Simulation summary

compound; space group; case; theory; result
zircon-type ScVO4; I4_1/amd; substitutional niobium on the vanadium site, 1-in-6 replacement; DFT (r2SCAN); "cell length a 6.794 angstrom; lattice parameter c 6.204 angstrom; average distance from the dopant site to its 4 nearest neighbors 1.829 angstrom; atomic volume change ΔΩ/Ω_0 1.818 %"
intermetallic MgRh2Ga4; P4_2/mnm; -; DFT (r2SCAN); "cell length a 8.713 angstrom; lattice parameter c 2.940 angstrom"
intermetallic MgPtIn4; I4/mcm; substitutional cobalt on the platinum site, 1-in-4 replacement; DFT (r2SCAN); "cell length a 6.888 angstrom; lattice parameter c 11.04 angstrom; average distance from the dopant site to its 10 nearest neighbors 2.787 angstrom; atomic volume change ΔΩ/Ω_0 -1.365 %"
intermetallic SrLaIr; P3m1; -; DFT (PBEsol); "cell length a 4.197 angstrom; lattice parameter c 6.768 angstrom"
MgCdSSe; Pm; substitutional bromine on the sulfur site (next to 3 Cd and 1 Mg), 1-in-8 replacement; DFT (r2SCAN); "cell length a 5.951 angstrom; length of lattice vector b 4.213 angstrom; lattice parameter c 8.420 angstrom; average distance from the dopant site to its 4 nearest neighbors 2.849 angstrom; atomic volume change ΔΩ/Ω_0 2.762 %"
Ca3V2O8; C2/m; Mg substituting for V, 1 in 8; hybrid DFT (HSE06); "cell length a 10.44 angstrom; length of lattice vector b 5.462 angstrom; lattice parameter c 6.687 angstrom; average distance from the dopant site to its 4 nearest neighbors 1.953 angstrom; atomic volume change ΔΩ/Ω_0 3.654 %"
Hf6InN; R-3; -; DFT (r2SCAN); "cell length a 8.473 angstrom; lattice parameter c 7.584 angstrom"
intermetallic Mg4AuCu2Ga; C2/m; -; DFT (PBEsol); "cell length a 7.845 angstrom; length of lattice vector b 4.522 angstrom; lattice parameter c 7.834 angstrom; mass density 6.226 g/cm3; average nearest-neighbor distance 2.748 angstrom; Ga–neighbour distance averaged over the 8 closest atoms 2.790 angstrom"
cesium lithium zirconium selenide Cs2Li2ZrSe4; C222; -; hybrid DFT (HSE06); "cell length a 6.400 angstrom; length of lattice vector b 14.40 angstrom; lattice parameter c 6.379 angstrom"
Hg6SSe5; Cm; -; DFT (PBEsol); "cell length a 22.36 angstrom; length of lattice vector b 4.308 angstrom; lattice parameter c 7.456 angstrom"
niobium nickel phosphide Nb5Ni4P4; P-1; substitutional gold on the nickel site, 1-in-8 replacement; DFT (r2SCAN); "cell length a 3.536 angstrom; length of lattice vector b 7.349 angstrom; lattice parameter c 7.256 angstrom; average distance from the dopant site to its 3 nearest neighbors 2.413 angstrom; atomic volume change ΔΩ/Ω_0 2.570 %"
Co5B2P; Fmmm; Ru substituting for Co (4-fold site), 1 in 20; DFT (r2SCAN); "cell length a 7.697 angstrom; length of lattice vector b 7.707 angstrom; lattice parameter c 9.970 angstrom; average distance from the dopant site to its 4 nearest neighbors 2.181 angstrom; atomic volume change ΔΩ/Ω_0 1.269 %"